According to r2SCAN, $\mathrm{N_{i}}$–$\mathrm{Ti_{Hf}}$ in monoclinic HfO$_2$ (total magnetic moment 0 μB for q = +1 and 1 μB for q = 0, metastable configuration at q = 0) (remark: one charge is never the lowest (negative U); the host also self-traps holes; such energies were too low in their lab check) has a vertical photoluminescence energy for hole capture at charge 0 of 2.26 eV and a vertical absorption energy for exciting a valence band electron to the defect at charge +1 of 3.95 eV. At the HISS level, Ge on Si's site next to N on Si's site in diamond cubic Si (Fd-3m) (net spin 0 μB at charge +1 and 1 μB at charge 0) (remark: such values missed their lab check) shows a photon energy of vertical emission on electron capture at charge +1, if radiative of 0.40 eV, a vertical defect-to-conduction-band transition energy, initial charge 0 of 1.26 eV, a vertical photoluminescence energy for hole capture at charge 0 of 0.16 eV and a vertical absorption energy for exciting a valence band electron to the defect at charge +1 of 1.03 eV. According to HISS, $\mathrm{Va_{Al}}$–$\mathrm{S_{N}}$ in wurtzite AlN (P6$_3$mc) (net spin moment: 1 μB for charge -1, 0 μB for charge -2) (remark: such values missed their lab check) has a photon energy of vertical emission on electron capture at charge -1, if radiative of 2.72 eV, a vertical defect-to-conduction-band transition energy, initial charge -2 of 4.49 eV, a vertical photoluminescence energy for hole capture at charge -2 of 2.12 eV and a vertical absorption energy for exciting a valence band electron to the defect at charge -1 of 3.90 eV. According to HSE06, $\mathrm{H_{i}}$–$\mathrm{Si_{C}}$ in 4H-CSi (quasi-cubic (k) C site, total magnetic moment 0 μB for q = +1 and 1 μB for q = 0, metastable configuration for q = 0) (remark: one charge is never the lowest (negative U); such energies were too low in their lab check) has a photon energy of vertical emission on electron capture at charge +1, if radiative of 0.36 eV, a vertical defect-to-conduction-band transition energy, initial charge 0 of 1.64 eV, a vertical photoluminescence energy for hole capture at charge 0 of 1.50 eV and a vertical absorption energy for exciting a valence band electron to the defect at charge +1 of 2.79 eV. According to r2SCAN, Pb on Mg's site in MgO (Fm-3m) (net spin 1 μB at charge +1 and 0 μB at charge 0) (remark: such energies were too low in their lab check) has a photon energy of vertical emission on electron capture at charge +1, if radiative of 2.17 eV, a vertical defect-to-conduction-band transition energy, initial charge 0 of 4.42 eV, a vertical photoluminescence energy for hole capture at charge 0 of 1.27 eV and a vertical absorption energy for exciting a valence band electron to the defect at charge +1 of 3.53 eV. According to DD-r2SCAN, $\mathrm{Va_{O}}$–$\mathrm{Sc_{Hf}}$ in ordered Hf$_{0.5}$Zr$_{0.5}$O$_2$ (Pc) (at an O site coordinated by 2 Hf and 1 Zr (mean distance 2.11 Å), magnetic moment 0 μB in charge state +1 and 1 μB in charge state 0) (remark: such values missed their lab check) has a photon energy of vertical emission on electron capture at charge +1, if radiative of 0.80 eV and a vertical defect-to-conduction-band transition energy, initial charge 0 of 3.08 eV. According to HISS, the point defect $\mathrm{P_{O}}$ in monoclinic Ga$_2$O$_3$ (at the O site with 3 Ga neighbors (average distance 1.87 Å), spin moment 1 μB in the +2 charge state and 0 μB in the +1 charge state, with the +2 charge state in a metastable structure) (remark: one charge is never the lowest (negative U); such values missed their lab check) has a photon energy of vertical emission on electron capture at charge +2, if radiative of 2.49 eV and a vertical defect-to-conduction-band transition energy, initial charge +1 of 4.98 eV.